Calculated properties

We ran DFT (LDA) on Zr5SiN8 (I-4, No. 82) and found that its calculated direct band gap is 1.550 eV.
We ran LDA+U on CaMgZn4As4 (P2/m) (-3.6% biaxial strain in the (001) plane) and found that its average volume per atom is 17.6 Å³/atom.
We ran SevenNet-l3i5 (machine-learned potential) on Mn2OSe (R-3m) and found that its average volume per atom is 15.0 Å³/atom.
When CdI2-type platinum diselenide (-2% uniaxial deformation along [0001]) is calculated with DFT (LDA), the density of electronic states g(E) within roughly 0.2 eV on either side of the Fermi level is 0.242 states/eV per atom, the Fermi-surface average of v_F is 5.124 10⁵ m/s, the strain energy E_s is 1.548 meV/atom and the uniaxial stress (tension positive) is -1.209 GPa.
When InAlO3 (R-3, No. 148) is calculated with WC, the heat of formation is -2.43 eV per atom.
We ran rSCAN on MoIr (Pm-3m, No. 221) and found that its density of electronic states g(E) within roughly 0.2 eV on either side of the Fermi level is 1.831 states/eV per atom, its Fermi-surface average of v_F is 4.220 10⁵ m/s and its energy relative to the P-3m1 phase is 227.7 meV/atom.
We ran DFT (PBE) on MgYLuO4 (I4mm, No. 107) and found that its calculated direct band gap is 3.392 eV.
When CsKMgSe2 (P-4m2, No. 115) is calculated with DFT (r2SCAN), the Hill shear modulus is 8.65 GPa, the Hill-averaged Young's modulus is 23.35 GPa, the C11 is 35.22 GPa, the C12 is 23.18 GPa and the C13 is 17.37 GPa.
We ran DFT (r2SCAN) on an ultrathin sheet of zirconium nitride chloride and found that its calculated direct band gap is 2.448 eV.
When ordered AlTe0.25Se0.5S0.25 (P3, No. 143) ((0001) biaxial strain, ε = +1%) is calculated with PBE+D3(BJ), the electron effective mass is 0.47 m0.
We ran DFT (PBEsol) on ordered Ge0.8Si0.2 (Imma, No. 74) ((010) biaxial strain, ε = -3%) and found that its unit-cell parameter a is 4.049 angstrom, its lattice constant b is 3.860 angstrom, its unit cell dimension c is 27.14 angstrom, its ρ_calc is 4.990 g/cm³, its average nearest-neighbor distance ⟨d_NN⟩ is 2.383 angstrom and its minimum first-shell distance around Ge is 2.360 angstrom.
We ran DFT (PBEsol) on IrPdSi2 (Pmn21, No. 31) ((001) biaxial strain, ε = +1.5%) and found that its average volume per atom is 14.5 Å³/atom.
We ran RPBE on YGaO3 (R32, No. 155) (R32-type order, 57% pairs of dissimilar atoms) (remark: doubtful: it includes the strain energy of another functional's geometry) and found that its configurational energy relative to the ordered R32 structure containing 71% unlike pairs is -1.229 meV/atom.
We ran rigid-ion Morse (force field) on monoclinic lithium zirconate ((001) biaxial strain, ε = +3%) and found that its strain energy E_s is 10.46 meV/atom and its mean in-plane normal stress in the tension-positive convention is 5.111 GPa.
When Sn2SiGeS4Se4 (C2) is calculated with DFT (PBEsol), the calculated band-gap energy is 1.56 eV.
When HfTi2VO8 (Cm, No. 8) is calculated with DFT (PBE), the largest atomic spin magnetic moment is 0.931 μ_B.